compound; space group; theory; remark; result
Ta2WMoSe8; Imm2; rev-vdW-DF2; -; ΔE_f -0.70 eV per atom
WMoPtSi3; Amm2; r2SCAN meta-GGA; -; ΔE_f -0.04 eV per atom
L12 Ag3Au; Pm-3m; AM05; -; B_0 121 GPa
NiPtFeMn; P4mm, tetragonal; r2SCAN meta-GGA; not the ground state; "N(E) within ~0.2 eV of E_F 0.812 states/eV per atom; mean magnitude of the group velocity on the Fermi surface 3.193 10⁵ m/s; spin polarization near E_F -62.00 %; largest atomic spin magnetic moment 3.982 μ_B"